{"formula": "Ni", "sg": "Fm-3m", "case": "under [111] uniaxial tensile stress", "xc": "DFT (PBEsol)", "remark": "past the first instability in PBEsol", "shortest interatomic distance d(Ni–Ni) at the highest stress for pairs that were neighbours before straining [angstrom]": 2.38, "d_max(Ni–Ni) at peak stress over the neighbour pairs of the undeformed lattice [angstrom]": 2.85}